First-principles data

crystal & space group & system & theory & remark & result \\
\hline
C-for-S substitution in suspended single-layer penta-PdS$_{2}$ & - & - & HSE06 & such values missed their lab check & transition level above valence band (0/-1) 2.41 eV; transition level below conduction band (0/-1) -0.22 eV; transition level relative to the vacuum level (0/-1) -3.79 eV \\
rutile germania & P4$_{2}$/mnm & cobalt at the germanium position, global-minimum configuration found for each charge state & r2SCAN & one charge would lose its carrier to a band; not checked against measurements & transition level above valence band (-1/-2) 2.86 eV; pressure coefficient of the transition level's height above the valence band (-1/-2) 44 meV/GPa; pressure coefficient of the transition level's depth below the conduction band (-1/-2) 8 meV/GPa \\